Computed values

[r²SCAN+rVV10] unsupported (011) nanosheet comprising 16 cationic layers of orthorhombic Pca21-ZrO2, polar c axis, bare surfaces, positive and negative faces defined by the polarization before relaxation (remark: not checked against measurements; the film left that phase as it relaxed, and what it became depends on the search): cation sublattice layer spacing L13–L14 (L1 at the positive face of the polarization P) = 1.310 Å, cation sublattice layer spacing L14–L15 (L1 at the positive face of the polarization P) = 2.493 Å, cation sublattice layer spacing L15–L16 (L1 at the positive face of the polarization P) = 1.140 Å